First-principles data

According to r²SCAN+rVV10, the (12-30) surface plane of Ta3Te4 (space group P6_3/m) has a specific surface energy of 0.77 J/m^2.
At the DFT-r2SCAN level, the (112) surface plane of orthorhombic barium metaniobate (space group C222_1) shows a specific surface energy of 1.00 J/m^2.